Computed values

BLYP gives a (110) slab of rock-salt CdO (5.0 Å thick layer) a density of states within about 0.2 eV of the Fermi energy of 0.341 states/eV per atom.
optB88-vdW gives a (010) slab of ordered NbAs₀.₅P₀.₅ in Imm2 (5.1 Å thick layer) (remark: doubtful: it includes the strain energy of another functional's geometry) a surface energy σ of 2.63 J/m2.
DFT (PBE) predicts that a (112̄0) slab of Al₄As₄GaP in R3m (4.0 Å thick layer) has a valence band maximum below the vacuum level of 5.61 eV.
DFT (PBEsol) gives neutral H in an interstitial position in trigonal Te in P3₂21 (periodic cell with 27 atoms) a computed ε(lowest unoccupied) − ε(highest occupied) of 0.000 eV.
MACE-MPA-0 (machine-learned potential) predicts that a (111) slab of intermetallic IrSn₂ in Fm3̄m (3.7 Å thick layer) has a surface energy σ of 0.76 J/m2.
DFT (r2SCAN) gives a (001) slab of PdNiSi₂ (palladium nickel silicide) in P2₁/m (11.7 Å thick layer) a WF of 4.62 eV.
PBE0@PBE predicts that Se replacing N in a sheet of BN (substituted fraction x = 1/16) has a computed width of the largest electronic gap close to E_F of 3.355 eV, a computed ε(lowest unoccupied) − ε(highest occupied) of 1.901 eV, a total spin magnetic moment of the cell of 1 μB and a largest local spin magnetic moment μ_spin of 0.046 μB.
rev-vdW-DF2 gives a slab cut parallel to the (110) plane of ordered Ta₀.₅Nb₀.₅Tc (~9 Å thick) a WF of 4.86 eV.
DFT-LDA predicts that a neutral Zr monovacancy in BaZrO₃ (barium zirconium oxide) in I4/mcm (30-atom supercell, referenced to the pure elements) (remark: doubtful: it includes the strain energy of another functional's geometry) has an energy of formation of 17.37 eV.
DFT (r2SCAN) gives Mg replacing Ga (next to 3 As and 1 P) in As₇Ga₂In₆P in Pm (substituted fraction x = 1/4) a computed width of the largest electronic gap close to E_F of 0.416 eV and a computed ε(lowest unoccupied) − ε(highest occupied) of 0.000 eV.
DFT (r2SCAN) predicts that a (100) slab of HfSnO₄ (hafnium tin oxide) in Cmmm (10.2 Å thick layer) has a valence band maximum below the vacuum level of 7.53 eV.
DFT (PBE) predicts that a (112̄0) slab of Au₂Ge₂Te₅ in P3̄m1 (8.4 Å thick layer) has a computed E_gap of 0.00 eV.
DFT (r2SCAN) gives the neutral Zr self-interstitial in B3 CZr (in the carbon-rich limit, using a cell of 32 atoms) an energy of formation of 4.82 eV.
vdW-DF-cx gives intermetallic ZrPdSn in F4̄3m (remark: doubtful: it includes the strain energy of another functional's geometry) an E_f of -0.82 eV per atom.
DFT (PBEsol) gives a (010) slab of ordered CdSe₀.₂₅Te₀.₇₅ in Cm (4.6 Å thick layer) (remark: doubtful: it includes the strain energy of another functional's geometry) a surface energy σ of 0.29 J/m2.
DFT (PBEsol) gives the (100) surface of Pd2GeSi in Pmn21 (6.9 Å film) (remark: doubtful: it includes the strain energy of another functional's geometry) a surface energy σ of 1.46 J/m2.